First-principles data

Calculations on interstitial iron near the interface between Si₄O₅N₂ and Si(001) (0.2 Å into the Si from interface 2, bonded to 1 N + 4 Si at charge +2, bonded to 1 N + 5 Si at charge -1) with r²SCAN (remark: one site in one model; shallow levels aren't counted) yield a stable charge with the Fermi level at the VBM of Si of 1 e and a stable charge with the Fermi level at the CBM of Si of 0.00 e. Calculations on an O vacancy near the interfaces of Hf₀.₅Zr₀.₅O₂ over SiO₂ on Si(001) (0.1 Å into the amorphous SiO2 from interface 2, the first interface of SiO2 with Hf0.5Zr0.5O2, at a site bonded to 1 Hf + 1 Si + 1 Zr) with HSE06 (remark: one site in one model; shallow levels aren't counted) yield a stable charge with the Fermi level at the VBM of Si of 2 e and a stable charge with the Fermi level at the CBM of Si of 0.00 e.